Computed values

compound; space group; case; method; remark; result
HfO2; Pca21; Y on Hf's site next to Y on Hf's site, charge -1, spin 1/2, about C1 symmetry, nucleus: Y with 8 O at 2.15 to 3.02 Å, part of the defect, 2.38 Å from the atom with the most spin; PBEsol on HSE06 geometries; "this charge is never the stable one; the electron may be partly the host's own; the isotropic part lacks core polarization"; "isotropic ⁸⁹Y hyperfine coupling a 0.90 MHz; axial ⁸⁹Y hyperfine coupling b (A∥ = a + 2b) -0.56 MHz"
aqueous conversion of [Ge(C4H5O5)(OH)3] (tetrahedral, singlet, ligand bound by 1 alcohol O, protonated at carboxyl O ×2) to [Ge(C4H4O5)(OH)2(H2O)] (trigonal bipyramidal, singlet, ligand bound by 1 alcohol O and 1 carboxyl O, protonated at carboxyl O); -; "balanced by liquid water; ligand, in any protonation state: L-malate"; ωB97M-V/SMD//B3LYP-D4 with no outer waters; not checked against measurements; standard Gibbs energy change at 25 °C -6.5 kJ/mol
6-atom In cluster on clean Ge(100), p(2×2) asymmetric-dimer reconstruction; -; most stable structure that is 3D or stands on the surface; r2SCAN+rVV10; -; "shortest In-In distance within the cluster 2.86 Å; shortest distance to a surface Ge atom 2.70 Å; net Bader charge on the cluster 1.55 e; net Hirshfeld spin moment on the cluster 0.0 μB; adhesion energy against the free cluster frozen in this shape (positive if bound) 9.42 eV"
OH⁻-induced splitting of Zr(OH)F₂-OZr(OH)₃ (ZrO₂ model cluster) at its Zr–O bond under aqueous conditions; -; 3 extra explicit H2O, [etchant] = 1 M, hydrolysis pathway; r2SCAN-D4/SMD//B3LYP-D4; "this method missed its lab check; includes the metal's uptake of water; the metal may hold too few waters; forms with a further bridge, which can be much lower, were left out"; "Gibbs energy of the reactant complex relative to the separated reactants (25 °C) -137.4 kJ/mol; Gibbs energy of the transition state relative to the separated reactants (Zr-O breaks, 25 °C) -83.5 kJ/mol; Gibbs energy of the product complex relative to the separated reactants (25 °C) -98.1 kJ/mol"
ZrO₂ on Al₂O₃ (both amorphous); -; "Zr atom (bonded to 6 O at 2.04 to 2.16 Å; 2.4 Å from the defect's centre; 2.8 Å into the amorphous ZrO2 from the interface) at an O vacancy (charge +2; 1.9 Å into the amorphous ZrO2 from the interface) in a stack"; r2SCAN ΔSCF on HSE06 geometries; "atoms' shifts narrowly missed their lab check; one small model of the interface; includes a wider rearrangement of the stack; atoms move off their sites; the defect has rebonded away from its first site"; core-level Zr 3d binding-energy shift (relative to the mean line inside the amorphous ZrO2 without the defect) 0.56 eV
anatase (titanium dioxide); -; Co_Ti center, spin state with total moment 3 μB for defect charge 0 and 4 μB for defect charge -1, metastable form of the defect at charge 0; HISS; "the same atoms are lower as another defect; such values missed their lab check"; emission width at 0 K (electron capture at charge 0) 0.64 eV
α-aluminum oxide; -; (Zr_Al–Zn_Al) defect complex, charge -1, spin 1/2, about C1 symmetry, nucleus: Zr with 6 O at 1.96 to 2.23 Å, part of the defect and with the most spin; DD-PBE0 on HSE06 geometries; "hardly checked against measurements for such a metal; much of the isotropic part may be the PAW potential's error; the isotropic part is numerically unsure by about 3 MHz; the orbital term is left out, and may be large; the isotropic part lacks core polarization"; isotropic ⁹¹Zr hyperfine coupling a 172 MHz
molybdenum; Im-3m; randomly distributed Re_Mo substitutional defects, c = 6.0/100 per lattice site; DFT-PBEsol; -; "typical distance from Re to the nearest Re 3.18 Å; typical distance from Re to the nearest Mo 2.69 Å; typical distance from Mo to the nearest Mo 2.69 Å"
β-Si3N4(0001) with 6.0 NH2 and 6.0 NH per nm²; -; "band of the rock of NH2 bonded to Si (the 3rd highest in wavenumber of 3 such; one mode per cell) at the reacting site after the step N-H* + Hf(NEtMe)4 → N-Hf(NEtMe)3* + HNEtMe, 1.5 nm² cell"; DFT-PBEsol; "not checked against measurements; the product may have lower forms; rough, from few k-points"; infrared intensity (per cell, summed over both in-plane directions) 160 km/mol
lone Cu adatom on Al(111) with Cu substituting for one in four surface-layer atoms; -; -; transition-state theory on r2SCAN+rVV10; "not checked against measurements; the adatom is partly embedded, or the surface buckles under it; the added element's arrangement is assumed; the prefactor is assumed, and may be tenfold off"; "rate per path of exchange with a surface atom (25 °C) 1.4e+07 s⁻¹; rate per path of exchange with a surface atom (100 °C) 1.8e+08 s⁻¹; rate per path of exchange with a surface atom (250 °C) 3.3e+09 s⁻¹; rate per path of exchange with a surface atom (400 °C) 1.6e+10 s⁻¹"
cubic gallium arsenide; -; (Vac_As–Ga_As) defect complex, spin state with total moment 1 μB for defect charge 0 and 0 μB for defect charge -1, metastable form of the defect at charge -1; HISS; such barriers missed their lab check, and real ones can be far lower; "classical capture barrier from the configuration-coordinate curves (electron capture at charge 0) 0.67 eV; Marcus capture barrier (electron capture at charge 0) 0.53 eV; Marcus capture barrier (hole capture at charge -1) 0.17 eV"
bare MgO(100); -; ligand transfer O* + PF5 → O-PF4* + F*, which hands F to a top Mg atom (originally bonded to 5 O), 1.41 nm² cell; HSE06-D3(BJ)//r2SCAN+rVV10; "not checked against measurements; a higher saddle may lie on the way; a lower path may exist; the saddle covers only part of the step; the saddle may be that of another motion"; "activation barrier (from the adsorbed state) 2.52 eV; transition-state energy (relative to the separated reactants) -0.42 eV"
wurtzite aluminum nitride; -; (Si_Al–Ca_Al) defect complex, charge 0, atom: N with 1 Si at 1.71 Å, 2 Al at 1.87 to 1.89 Å and 1 Ca at 2.23 Å, 1.7 Å from the defect; r2SCAN ΔSCF; such values missed their lab check; "core-level N 1s binding-energy shift (relative to the perfect crystal) -0.13 eV; initial-state part of the N 1s shift (relative to the perfect crystal) -0.15 eV; final-state (screening) part of the N 1s shift (relative to the perfect crystal) 0.02 eV"
CH₂CH* → CH₂C* + H* on the Al-terminated Ni₂Al₃(10-11) surface; -; -; harmonic transition-state theory on optB88-vdW//rev-vdW-DF2; the same calculation in rev-vdW-DF2 missed its lab check on barriers; "log10 of the forward rate constant in s⁻¹ (200 °C) 6.2; log10 of the forward rate constant in s⁻¹ (300 °C) 7.4; log10 of the forward rate constant in s⁻¹ (400 °C) 8.3; log10 of the backward rate constant in s⁻¹ (300 °C, per site at unit coverages) 3.6"
amorphous Zn2SiO4; -; reaction Si-O + NH3 → Si-NH2 + H-O of one molecule with one Si-O bond, mean over 3 typical bonds; PBE0-D3(BJ) on r2SCAN+rVV10 geometries; "barely checked against measurements; a learned potential made the glass; probably about 0.2 eV too low, to judge by coupled cluster on molecules; the search is unsure in glasses with a metal; at some sites the attacked bond doesn't fully break; at some sites a higher saddle may lie on the way"; transition-state energy (relative to the free gas and the empty glass) 2.00 eV
ruthenium; P6₃/mmc; ordered alloy with germanium at a site fraction x = 1/16 on the ruthenium sublattice, electrically neutral P-6m2 cell of Ru₁₅Ge, tensile test along [0001], fully relaxed apart from the imposed strain; DFT-r2SCAN; run without spin, though a magnetic state lies lower at the highest stress; "distance between the Ru-Ge neighbours that the load stretches most (at 0% tensile strain) 2.662 Å; distance between the Ru-Ge neighbours that the load stretches most (at 1% tensile strain) 2.682 Å; distance between the Ru-Ge neighbours that the load stretches most (at 2.5% tensile strain) 2.715 Å; distance between the Ru-Ge neighbours that the load stretches most (at 5% tensile strain) 2.775 Å; distance between the Ru-Ge neighbours that the load stretches most (at 7.5% tensile strain) 2.842 Å; distance between the Ru-Ge neighbours that the load stretches most (at 8.8% tensile strain) 2.882 Å"
O_i close to the Si(001)–HfSiO₄ boundary; -; 0.5 Å into the Si from interface 2, lower (001) face of Si against HfSiO₄, bonded to 3 Si at charge +2 and to 2 Si at charge -2; HISS; "one site in one model; a metastable level in HSE06; its rebonding leaves an atom further out short of a bond; the same calculation in HSE06 missed its lab check"; transition level above valence band of Si (-1/-2) 1.24 eV
the reaction CH3N(CH2)CH2CH2N(CH3)CH3* → CH3N(CH3)CH2CH2NCH3* + CH2* on Al-terminated NiAl(100); -; -; RPBE//rev-vdW-DF2; not checked against measurements; reaction energy (each species adsorbed separately) -1.16 eV
bare Cu2O(111); -; N atom (bonded to 2 C and Si, and to Cu of the surface) of intact adsorbed SiMe3(NMe2), coverage 0.81 per nm²; HSE06 ΔSCF on r2SCAN+rVV10 geometries; "its lab check passed, but had no case like this; another termination may be more stable; the surface is metastable, as it has a lower form"; core-level N 1s binding energy (from the vacuum level of the adsorbate-free surface, calibrated to one measured line) 404.94 eV
extra Ge atom in OSG (SiCOH) with a methyl group on every Si; -; electron chemical potential at midgap; PBEsol on r2SCAN geometries; "not checked against measurements; the glass is a bond-switching model; no lower charge was tried"; most stable charge state 0.00 e
α-quartz silica; P3₂21; (Cuᵢ–B_Si) defect complex, spin state with total moment 0 μB for defect charge 0 and 1 μB for defect charge -1; DD-r2SCAN; "one charge is never the lowest (negative U); such values missed their lab check"; "vertical photoionization energy (electron release from charge -1) 4.73 eV; vertical emission energy if radiative (hole capture at charge -1) 5.85 eV"
polar Pca2₁ HfO₂ containing La on 12.5% of cation sites together with compensating O-site vacancies on 3.12% of O sites; -; Hf₂₈La₄O₆₂ SQS (one configuration), (001) film strained biaxially by -2%, collective polarization reversal, anions crossing the cation planes, Pbcm-mediated; HSE06 on r2SCAN+rVV10 geometries; "not checked against measurements; the polar phase is strongly distorted"; switching barrier 191.9 meV per formula unit
polar orthorhombic (Pca21) Hf0.5Zr0.5O2 with Ce on 12.5% of the cation sites; -; (111) film at 0% biaxial strain, one quasi-random Hf14Zr14Ce4O64 cell, uniform polarization reversal through the tetragonal structure; r2SCAN+rVV10; not checked against measurements; "switching barrier 42.1 meV per formula unit; energy of the reversed state relative to the start, with the dopants left in place 3.4 meV per formula unit; spontaneous polarization (half the charge switched along c) 48.4 μC/cm²; spontaneous polarization (normal to the film) 28.2 μC/cm²"
rhombohedral LAO; R-3c; Feᵢ center; DFT-r2SCAN; a lower state may be missing; local moment on the Fe atom (charge +1, in its PAW sphere) 1.00 μB